First-principles data

formula	case	functional	remark	result
amorphous SiO2 with 4.1 Si-CH3 per nm²	C atom (in C2H6Al; bonded to 3 H and Al; one of 2 alike) of reacted AlMe3 (split into C2H6Al (on O) and CH3 (on Si)), coverage 0.69 per nm²	PBEsol ΔSCF on r2SCAN+rVV10 geometries	not checked against measurements; one small patch, and a learned potential made the glass; other products may be lower	ΔE$_B$(C 1s) relative to gaseous Me3Al (reference C bound to 3 H and Al) -0.54 eV
bare Si(100), with buckled dimers (p(2×2))	C atom (bonded to 3 H and C; C-C 1.53 Å; one of 2 alike) of intact adsorbed GaEt3, coverage 0.85 per nm²	r2SCAN ΔSCF on r2SCAN+rVV10 geometries	not checked against measurements; at best metastable, as a reacted form is lower	C 1s CLS (zero at C attached to 3 H and C in gas-phase Et3Ga) -1.38 eV; initial-state part of the C 1s shift (relative to C bonded to 3 H and C in gaseous GaEt3) 0.42 eV; final-state (screening) part of the C 1s shift (relative to C bonded to 3 H and C in gaseous GaEt3) -1.80 eV
hydroxylated m-HfO$_2$($\bar{1}$11) slab with 2.3 singly coordinated and 2.3 bridge-bonded OH groups per nm² of surface	C atom (in C2H3O2; bonded to 3 H and C) of reacted acetic acid (split into C2H3O2 (on Hf) and H (on O)), coverage 0.76 per nm²	r2SCAN ΔSCF on r2SCAN+rVV10 geometries	not checked against measurements; other products may be lower	ΔE$_B$(C 1s) relative to C coordinated by 3 H and one C in AcOH gas -0.86 eV; C 1s BE shift due to initial-state effects (ref. C bound to 3 H and C in AcOH vapour) 0.30 eV; C 1s BE shift due to final-state effects (ref. C bound to 3 H and C in AcOH vapour) -1.16 eV
O(2×1)/Mo(110) with threefold-hollow adsorption at θ_O = 0.5	C atom (bonded to 3 F and C; one of 2 alike) of intact adsorbed hexafluoroacetylacetone (enol), coverage 0.89 per nm²	RPBE ΔSCF on r2SCAN+rVV10 geometries	not checked against measurements; at best metastable, as a reacted form is lower	core-level C 1s binding-energy shift (relative to C bonded to 3 F and C in gaseous Hhfac, 1.34, 1.34, 1.34 and 1.52 Å from its heavy neighbours, after adding the adsorbate-free surface's work function) -2.35 eV